{"compound": "tetragonal scandium trialuminide (ScAl3)", "space_group": "P4/mmm, No. 123", "system": "Ge_Al center (site 1 of 2), 4.17% Ge-doped, under -1.5% (001) epitaxial strain", "method": "GGA-PBE", "unit-cell edge length a [Å]": 4.044, "lattice constant c [Å]": 4.145, "average distance from the dopant site to its 12 nearest neighbors [Å]": 2.892, "ΔV_atom/V_atom [%]": 0.315}
{"compound": "HfMo2", "space_group": "Fd-3m", "method": "GGA-PBEsol", "unit-cell edge length a [Å]": 7.493, "observed": "a = 7.555 Å (η, MgCu2 type)"}